{"formula": "SbAsSe3", "sg": "P3m1", "xc": "r2SCAN+rVV10", "theoretical density [g/cm^3]": 5.66, "ΔE vs. competing phases [meV/atom]": 44, "cohesive energy (E_coh) [eV/atom]": 2.96}
{"formula": "BiInCo2Nb2", "sg": "I-42d", "xc": "r2SCAN+rVV10", "theoretical density [g/cm^3]": 9.79, "ΔE vs. competing phases [meV/atom]": 54, "cohesive energy (E_coh) [eV/atom]": 4.85}